Calculated properties

DFT (r2SCAN) run on CdHgSTe (P3m1), +1% biaxial strain in the (11-20) plane (remark: without LO-TO splitting) finished: highest Γ-point phonon frequency = 231 cm^-1
RS-DDH run on AgSbF₄ (P4/mmm) finished: absorption edge at α = 10 μm⁻¹ = 6.870 eV, 589 nm reflectivity = 6.837 %, real part of the complex refractive index at 589 nm = 1.708, extinction coefficient k at 589 nm = 0.000, real part of the complex refractive index at 193 nm = 2.184, extinction coefficient k at 193 nm = 0.028
optPBE-vdW run on cadmium lead selenide CdPb₄Se₅ (I4/mmm) finished: mean atomic volume = 29.4 A^3/atom
hybrid DFT (HSE06) run on cobalt iridium nitride Co₃IrN (Pm3̄m) (remark: doubtful: it includes the strain energy of another functional's geometry) finished: formation energy per atom = 0.12 eV/atom
DFT (r2SCAN) run on Ti4Rh4Sb3As (P-43m) finished: hole effective mass mh* harmonically averaged over directions = 0.617 mₑ, median optical excitation energy = 3.231 eV
hybrid DFT (HSE06) run on Cs2CeBr6 (P-3m1), on the lattice of Cs2CeCl6 finished: theoretical bandgap energy = 2.70 eV
WC run on Cs₂SnF₄I₂ (I4/mmm) finished: theoretical bandgap energy = 2.73 eV
TASK run on Pu (Fddd), +2.4% biaxial strain in the (010) plane finished: D(E) averaged from about 0.2 eV below to about 0.2 eV above EF = 1.983 states/eV per atom, average vF = 2.587 10⁵ m/s